LiCuGa2Se4 (I-4, no. 82)
functional: DFT-PBEsol
elastic modulus C13: 44.08 GPa
elastic modulus C33: 74.80 GPa
elastic modulus C44: 31.01 GPa
ν_VRH: 0.310
longitudinal acoustic velocity (polycrystalline average): 4.132 km/s
aggregate shear-wave velocity VS: 2.168 km/s

HfTeH2 (R3m, no. 160)
functional: HISS
elastic modulus C13: 35.23 GPa
elastic modulus C33: 216.4 GPa
elastic modulus C44: 49.89 GPa
ν_VRH: 0.224
longitudinal acoustic velocity (polycrystalline average): 4.518 km/s
aggregate shear-wave velocity VS: 2.695 km/s

Ca2SnS3 (P-3m1)
functional: DFT-PBEsol
elastic modulus C13: 44.44 GPa
elastic modulus C33: 102.7 GPa
elastic modulus C44: 49.34 GPa
ν_VRH: 0.250
longitudinal acoustic velocity (polycrystalline average): 5.585 km/s
aggregate shear-wave velocity VS: 3.224 km/s

CdZn5Se2Te4 (P3m1)
functional: DFT-PBEsol
elastic modulus C13: 30.61 GPa
elastic modulus C33: 101.5 GPa
elastic modulus C44: 18.16 GPa
ν_VRH: 0.313
longitudinal acoustic velocity (polycrystalline average): 3.791 km/s
aggregate shear-wave velocity VS: 1.978 km/s

HfZrCu (I4mm, no. 107)
functional: DFT-PBEsol
elastic modulus C13: 100.9 GPa
elastic modulus C33: 167.1 GPa
elastic modulus C44: 73.27 GPa
Drude plasma energy ħω_p averaged over directions: 3.853 eV
ħω_p,ab: 4.008 eV
free-carrier plasma energy in the c direction: 3.522 eV

ordered AlAs0.5Sb0.5 (I-42d, no. 122)
functional: DFT-PBEsol
elastic modulus C13: 47.11 GPa
elastic modulus C33: 91.91 GPa
elastic modulus C44: 43.28 GPa
ν_VRH: 0.272
HV (empirical estimate): 5.044 GPa
longitudinal acoustic velocity (polycrystalline average): 5.157 km/s

RbIn2TlSe4 (P-6m2, no. 187)
functional: DFT-PBEsol
elastic modulus C13: 27.36 GPa
elastic modulus C33: 69.20 GPa
elastic modulus C44: 20.33 GPa
ν_VRH: 0.297
longitudinal acoustic velocity (polycrystalline average): 3.295 km/s
aggregate shear-wave velocity VS: 1.772 km/s

SrPdH2 (R-3m, no. 166)
functional: vdW-DF-cx
elastic modulus C13: 30.25 GPa
elastic modulus C33: 52.64 GPa
elastic modulus C44: 9.46 GPa
ν_VRH: 0.354
longitudinal acoustic velocity (polycrystalline average): 3.474 km/s
aggregate shear-wave velocity VS: 1.649 km/s

Ir2PtNi (I-4m2, no. 119)
functional: DFT-PBEsol
elastic modulus C13: 239.4 GPa
elastic modulus C33: 504.9 GPa
elastic modulus C44: 186.1 GPa
ν_VRH: 0.294
longitudinal acoustic velocity (polycrystalline average): 5.200 km/s
aggregate shear-wave velocity VS: 2.807 km/s

K2PbF2Cl2 (I4/mmm)
functional: DFT-PBEsol
elastic modulus C13: 10.70 GPa
elastic modulus C33: 35.29 GPa
elastic modulus C44: 5.85 GPa
ν_VRH: 0.312
longitudinal acoustic velocity (polycrystalline average): 3.380 km/s
aggregate shear-wave velocity VS: 1.767 km/s

CoCu8 (I4/mmm)
functional: DFT-PBEsol
elastic modulus C13: 152.3 GPa
elastic modulus C33: 211.1 GPa
elastic modulus C44: 101.1 GPa
largest single-site spin moment (m_max): 1.137 Bohr magnetons
ν_VRH: 0.341
longitudinal acoustic velocity (polycrystalline average): 5.215 km/s

BaZnSi (P-6m2, no. 187)
functional: hybrid DFT (HSE06)
elastic modulus C13: 18.37 GPa
elastic modulus C33: 83.84 GPa
elastic modulus C44: 28.27 GPa
ν_VRH: 0.203
longitudinal acoustic velocity (polycrystalline average): 4.399 km/s
aggregate shear-wave velocity VS: 2.687 km/s